{"formula": "(10-11) ilmenite-type NbNaO3 surface", "case": "4.5 Å thick layer", "xc": "r²SCAN", "ionization potential [eV]": 6.81}
{"formula": "(010) ordered W0.75Mo0.25 surface", "sg": "Cmmm, orthorhombic", "case": "6.7 Å thick layer", "xc": "GGA-PBE", "remark": "doubtful", "density of states within about 0.2 eV of the Fermi level [states/eV per atom]": 0.890}
{"formula": "(10-10) 6H-ZnS surface", "case": "7.8 Å thick layer", "xc": "GGA-PBE", "electron affinity [eV]": 4.19, "experiment": "ZnS (phase not stated): electron affinity = 3.9 eV (300 K)"}
{"formula": "(10-10) AgScGe surface", "sg": "P-62m, hexagonal", "case": "3.9 Å thick layer", "xc": "GGA-PBEsol", "work function [eV]": 4.21}
{"formula": "(100) NiPdGe2 surface", "sg": "Pmn21, orthorhombic", "case": "3.5 Å thick layer", "xc": "GGA-PBE", "remark": "doubtful: it includes the strain energy of another functional's geometry", "surface energy [J/m²]": 0.95}
{"formula": "GaSbP6", "sg": "R3m", "case": "under +2% of biaxial strain in the (0001) plane (on the ordered crystal's own axes)", "xc": "GGA-PBEsol", "density of states within about 0.4 eV of the Fermi level [states/eV per atom]": 0.194}
{"formula": "hcp Cu", "sg": "P63/mmc", "case": "neutral N interstitial, 36-atom cell", "xc": "r²SCAN", "density of states within about 0.4 eV of the Fermi level [states/eV per atom]": 0.269}
{"formula": "ordered In0.125Ga0.875Se", "sg": "P-42m, tetragonal", "xc": "AM05", "remark": "doubtful: it includes the strain energy of another functional's geometry", "energy of mixing from InSe and GaSe in the I4/mcm structure [meV/atom]": 21.22}
{"formula": "CuCaF4", "sg": "I4/mcm, tetragonal", "case": "V_{Ca}^{0}, calculated in a cell of 24 atoms", "xc": "GGA-PBE", "net spin moment of the cell [μB]": 2, "largest spin moment on one atom [μB]": 0.358}
{"formula": "TiZr2HfN4", "sg": "P2/m, monoclinic", "xc": "r2SCAN+rVV10", "density of states within about 0.4 eV of the Fermi level [states/eV per atom]": 0.365}
{"formula": "(010) Ta4ZrC5 surface", "sg": "Immm, orthorhombic", "case": "9.0 Å thick layer", "xc": "GGA-PBE", "work function [eV]": 3.45, "experiment": "Ta0.8Zr0.2C (alloy): work function = 4.01 eV (polycrystal, 1800 K, effective work function for A = 120 A/cm2/K2, vacuum hot-pressed, thermionic emission)"}
{"formula": "(110) cubic BiNa3 surface", "case": "8.1 Å thick layer", "xc": "PBEsol+D3(BJ)", "work function [eV]": 3.55}